{"compound": "Ti₄NO", "space_group": "P2/m", "system": "lattice fixed to that of Ti₄CO", "method": "r2SCAN", "lowest q = 0 optical phonon frequency ν_opt (minus sign if imaginary) [cm^-1]": 163.6}
{"compound": "BeHgZn₂S₄", "space_group": "R3m", "system": "+1.5% [1-100] uniaxial strain", "method": "r2SCAN", "volume per atom [Å³/atom]": 19.8}
{"compound": "Ba₃Se₂Te", "space_group": "P-3m1", "method": "HSE06", "calculated band gap [eV]": 2.35}
{"compound": "CsYBiH", "space_group": "P3m1", "system": "lattice fixed to that of CsInBiH", "method": "r²SCAN+D3(BJ)-ATM", "calculated lowest direct bandgap [eV]": 2.064}
{"compound": "Li₃VTe₄", "space_group": "P-43m", "method": "rev-vdW-DF2", "lowest q = 0 optical phonon frequency ν_opt (minus sign if imaginary) [cm^-1]": 33.34}
{"compound": "W2PtAg", "space_group": "Amm2", "method": "PBEsol", "ρ(300 K) [μΩ·cm]": 72.0}
{"compound": "SrMgAg₂", "space_group": "R-3m", "method": "HSE06", "lowest q = 0 optical phonon frequency ν_opt (minus sign if imaginary) [cm^-1]": 79.92}
{"compound": "Pb₂AlTaO₆", "space_group": "Fm-3m", "system": "at a pressure of 4.5 GPa", "method": "HSE06", "lowest q = 0 optical phonon frequency ν_opt (minus sign if imaginary) [cm^-1]": 40.49}
{"compound": "LiYOS", "space_group": "P4/nmm", "method": "PBEsol", "formation energy from the elements [eV/atom]": -2.53}
{"compound": "RbGaGe", "space_group": "P6₃/mmc", "method": "EV93", "calculated band gap [eV]": 0.41}
{"compound": "Pd₈Te", "space_group": "I4/mmm", "system": "-2% [001] uniaxial strain", "method": "r2SCAN", "lowest q = 0 optical phonon frequency ν_opt (minus sign if imaginary) [cm^-1]": 69.20}
{"compound": "PdCu₆Zn", "space_group": "P4/mmm", "method": "r2SCAN", "density [g/cm^3]": 9.447, "mean nearest-neighbor separation [angstrom]": 2.561, "lattice parameter along the a axis [angstrom]": 5.194, "cell parameter along the c axis [angstrom]": 3.603, "mean distance d_avg of the 12 nearest atoms from the Pd site [angstrom]": 2.596}